Computed values

r2SCAN meta-GGA run on IrO2 (P42/mnm, no. 136), Al solute, rich limits set by the pure elements or spontaneous vacancies, ignoring other compounds (remark: this method missed its lab check) finished: equilibrium E_a for Ir-vacancy-assisted diffusion from the ground-state site, Ir-rich = 8.70 eV, O-rich equilibrium activation enthalpy of diffusion via V_Ir, with its most stable site as the zero of energy = 5.84 eV